Calculations on the gallium aluminum phosphide GaAlP2 [P3m1, no. 156] (in the unit cell of GaAlAs2) with PBE yield a bulk modulus K of 42 GPa.